Computed values

## HfTiN (Cmmm)
PBEsol results
density of states within about 0.2 eV of the Fermi level: 0.451 states/eV per atom

## ThPb(112̄0) surface (#166), d_slab = 7.0 Å
PBEsol results
density of states within about 0.2 eV of the Fermi level: 1.047 states/eV per atom

## FePtSi₄(112̄0) surface (#166), d_slab = 3.8 Å
LDA results
remark: doubtful
density of states within about 0.2 eV of the Fermi level: 0.553 states/eV per atom

## tungsten digermanide(100) surface (#139), d_slab = 10.0 Å
PBE results
density of states within about 0.2 eV of the Fermi level: 0.595 states/eV per atom